Simulation summary

Task: estimate the DFT-r2SCAN result for Cl_O in amorphous In-Ga-Zn-O (In:Ga:Zn = 4:1:1) (mean over sites) (remark: a learned potential made the glass; not checked against measurements; the sites that gave a value needn't be typical).
Answer: reaction energy E_r for occupying the vacant O site from ½Cl2 (charge state going from +2 to +1, electron chemical potential at the CBM, negative if downhill) -1.18 eV

Task: estimate the HSE06 (relaxed in HSE06) result for Cl_O in amorphous In-Ga-Zn-O (In:Ga:Zn = 1:4:1) (at an O site originally bonded to Ga at 1.85 Å, Ga at 1.90 Å, Ga at 2.13 Å, Zn at 2.20 Å) (remark: a learned potential made the glass; not checked against measurements; one site in one model).
Answer: reaction energy E_r for occupying the vacant O site from ½Cl2 (charge state going from 0 to +1, electron chemical potential at the CBM, negative if downhill) -0.79 eV and reaction energy E_r for occupying the vacant O site from ½Cl2 (charge state going from +2 to +1, electron chemical potential at the CBM, negative if downhill) -1.01 eV

Q: What does HSE06 (relaxed in HSE06) give for the O-site Cl dopant in a-InGaZnO4 (270 K/ps quench) (at an O site originally bonded to Ga at 1.82 Å, In at 2.14 Å, In at 2.32 Å) (remark: a learned potential made the glass; not checked against measurements; one site in one model; includes a lasting rearrangement of the glass)?
A: The reaction energy E_r for occupying the vacant O site from ½Cl2 (charge state going from 0 to +1, electron chemical potential at the CBM, negative if downhill) is -1.66 eV and the reaction energy E_r for occupying the vacant O site from ½Cl2 (charge state going from +2 to +1, electron chemical potential at the CBM, negative if downhill) is -1.61 eV.